First-principles data

Compound	Space group	System	Theory	Remark	Result
MnSb2Sr2(010) surface	Pnma	outermost layer MnSb2Sr2, subsurface SrSb and, on the other side, outermost layer SrSb, subsurface Mn	r²SCAN+rVV10	-	mean surface energy γ 0.82 J/m2; mean direction-averaged surface stress (tensile positive) 0.1 N/m
SrCaTeSe	R3m	F on Te's site	r²SCAN+rVV10 with HSE06 band edges	-	ZPL (h⁺ capture at q = 0) 2.16 eV; reorganisation energy λ for hole capture by a centre of charge 0 0.70 eV; mean energy of the phonons coupled to hole capture by a centre of charge 0 22 meV; S (Huang–Rhys, lower bound) for h⁺ capture at q = 0 32.4; classical hole capture barrier (q = 0) 0.76 eV; luminescence peak if a centre of charge 0 captures a hole radiatively 1.46 eV
bismuth oxyselenide	C2/c	Vac_Se, in the growth limit that most favours this defect	r²SCAN+rVV10 with HSE06 band edges	further charges may be stable; From another starting structure this defect rearranged the whole cell, so a lower form exists, its energies are upper limits, and its levels may be wrong	defect formation energy E^f for a mid-gap Fermi level -0.13 eV
cubic diamond (carbon)	-	nearest-neighbor C_i–P_C pair	r2SCAN	P_C–C_i(0) is lower with its parts further apart; the host may rearrange around P_C–C_i(-1)	metastable (0/-) thermodynamic transition level above the valence band edge 1.64 eV